BaCm$_{2}$Si$_{3}$O$_{10}$ [No. 11]; r²SCAN; E_above_hull: 14 meV/atom; crystal binding energy relative to isolated atoms: 6.57 eV atom⁻¹; volumetric mass density: 6.39 g/cm³; total magnetic moment: 0.00 μB per formula unit; E$_{form}$ (SOC): -3.307 eV atom⁻¹
BaAg$_{2}$O$_{2}$ [No. 141]; r²SCAN; elastic constant C$_{11}$: 84.9 GPa; elastic constant C$_{12}$: 33.8 GPa; elastic constant C$_{13}$: 63.8 GPa; elastic constant C$_{33}$: 173 GPa; elastic constant C$_{44}$: 18.1 GPa; elastic constant C$_{66}$: 15.4 GPa
CaPbLa$_{2}$O$_{6}$ [No. 146]; r²SCAN; m$_{e}$*: 0.89 m₀
GdBi$_{2}$O$_{4}$Cl [No. 123]; r²SCAN; E(VB) − E(VB−1) in the spin channel of the valence-band maximum: 0.05 eV